Crystal & Symmetry & Method & Remark & Energy of formation [eV per atom] \\
\hline
Ti2Ca2S3O3 & Fmm2, #42 & DFT (PBEsol) & - & -2.38 \\
Zn5Mg3S3O2SeTe2 & Pmm2, #25 & MS0 & doubtful: it includes the strain energy of another functional's geometry & -1.03 \\
ordered Mg0.5Cd0.25Zn0.25Se & I-42m, #121 & r2SCAN meta-GGA & - & -1.13 \\
WP4 & C2/c, #15 & DFT (PBEsol) & - & -0.32 \\